With LDA, we obtain for LaAlSi (P-6m2) a softest optical mode frequency at q = 0 (negative if unstable) of 102.3 cm^-1. Calculations on ScHfP<sub>2</sub> (I4<sub>1</sub>/amd) with GGA-PBEsol yield a density of states within about 0.2 eV of the Fermi energy of 0.328 states/eV per atom, a Hill-averaged shear modulus G<sub>H</sub> of 81.02 GPa, an E<sub>VRH</sub> of 201.2 GPa, an elastic stiffness constant C<sub>11</sub> of 321.4 GPa, an elastic stiffness constant C<sub>12</sub> of 35.60 GPa and an elastic stiffness constant C<sub>13</sub> of 36.28 GPa. Calculations on CsNaHgF6 (P3m1) with HSE (remark: without LO-TO splitting) yield a highest phonon wavenumber at q = 0 (without LO–TO splitting) of 471 cm^-1. Calculations on Sc<sub>2</sub>SSe<sub>2</sub> (R-3m) with rVV10 (remark: without LO-TO splitting) yield a highest phonon wavenumber at q = 0 (without LO–TO splitting) of 296 cm^-1. Calculations on Mg<sub>2</sub>MnHf<sub>3</sub>Ir<sub>6</sub> (Immm) with GGA-PBEsol (remark: without LO-TO splitting) yield a highest phonon wavenumber at q = 0 (without LO–TO splitting) of 322 cm^-1. Calculations on Sn3SeTe2 (C2/c) (on the lattice of Pb3SeTe2) with HSE yield a theoretical minimum vertical band gap of 0.304 eV. Calculations on SrCaAsI (R3m) with GGA-PBEsol yield a direction-averaged n(0) of 2.533. Calculations on K2GaInO4 (P2/m) with evGW0@r²SCAN yield a theoretical band gap of 4.53 eV.